* adsorbed H2S on the hydroxylated (001) surface of monoclinic ZrO2, with 7.5 bridging OH groups per nm², coverage 0.93 per nm², intact: r²SCAN+rVV10 d_min(S_ads-Zr_surf) 2.99 angstrom, shortest H···S hydrogen-bond distance (surface O-H donor) 2.58 angstrom, maximum change in S–H bond length upon adsorption 0.004 angstrom